free-standing (0001) film of 6 cation layers cut from hexagonal (P-3m1) La2O3, Miller indices for a 3.9 × 3.9 × 6.1 Å cell, 2×2 supercell, unpassivated, 2 Sr_La + 1 V_O per 53 Å² cell, dopants in the surface cation layer / r²SCAN on r²SCAN+rVV10 geometries (remark: not checked against measurements) / solution energy (taking up rock-salt SrO and giving off hexagonal La2O3): 0.491 eV per Sr / ΔE_vac(doped) − ΔE_vac(undoped) with ΔE_vac taken as dopant-side face minus far face: -0.25 eV